formula; space group; system; method; remark; result
cobalt monosilicide; P213; free-standing 1.1 nm thick (100) film, 20-atomic-layer slab, Co/Si termination on both sides, each cleaved 1.32 Å above the next Co/Si layer, in-plane current along the more conductive <100> direction at 300 K; r2SCAN; "not checked against measurements; magnetic here, unlike the bulk, perhaps spuriously; functionals differ widely on its moments"; "ballistic conductance per width 2.37 G₀/nm; ballistic conductance per cross-sectional area 0.168 ×10¹⁵ S/m²; ratio to the bulk's ballistic conductance per area 2.55; ratio to the bulk's conductivity (at the same constant relaxation time) 2.69; share of the ballistic conductance in the majority spin channel 50 %"
4H-silicon carbide; -; N interstitial, 4H polytype, charge +2, spin 1/2, about Cs symmetry, nucleus: Si with 4 C at 1.84 to 1.90 Å, 2.65 Å from the atom with the most spin; DD-PBE0 on HSE06 geometries; -; net spin on the atom (in its Voronoi cell) 0.057 electrons
gas-phase reaction SiCl3OCH(CH2N(CH3)2)(CH3) → CH3N(CH2)CH3 + SiCl3OCHCH3; -; -; ωB97M-V//PBE0-D3(BJ); not checked against measurements; reaction enthalpy at 298 K 342.5 kJ/mol
the gas-phase dissociative ionization e⁻ + RuBr → Ru⁺ + Br + 2 e⁻; -; -; r²SCAN-D4//ωB97X-D3(BJ); "not checked against measurements; includes a large, rough spin-orbit shift; an atom's spin-orbit lowering may be too small"; thermochemical threshold energy at 0 K 10.82 eV
cobalt; P63/mmc; cleavage through a sheet of Ag on Co sites in the (0001) plane, 4.78 Ag atoms/nm² (1 per 4 primitive surface cells), charge-neutral supercell, cleaved between atomic layers 1.98 Å apart; r²SCAN on rescaled PBEsol geometries; not checked against measurements; relaxed work of separation (both faces together) 3.37 J/m²
the gas-phase ion-pair formation e⁻ + TiCl2(OtBu) → TiCl(OtBu)⁺ + Cl⁻ + e⁻; -; -; r²SCAN-D4//ωB97X-D3(BJ); not checked against measurements; thermochemical threshold energy at 0 K 8.14 eV
CH3NHCH adsorbed on Ni-terminated δ-Ni2Si(100) (axes b < a < c); -; -; rev-vdW-DF2; -; "shortest bond from adsorbate C to surface Si 1.88 Å; shortest bond from adsorbate C to surface Ni 1.99 Å; shortest bond from adsorbate N to surface Ni 2.03 Å; C-H bond length within the adsorbate 1.10 Å; longest C-N bond length within the adsorbate 1.47 Å; N-H bond length within the adsorbate 1.03 Å"
beta-Si3N4; P63/m; N on Si's site, charge -1; r2SCAN; -; "Bader charge of Si (one atom 3.0 Å from the defect's centre) 3.08 e; Bader charge of N (one atom 3.0 Å from the defect's centre) -2.30 e; Bader charge of Si (one atom 3.1 Å from the defect's centre) 3.08 e; Bader charge of N (one atom 3.2 Å from the defect's centre) -2.32 e; Bader charge of Si (one atom 3.4 Å from the defect's centre) 3.07 e; Bader charge of Si (one atom 3.5 Å from the defect's centre) 3.07 e"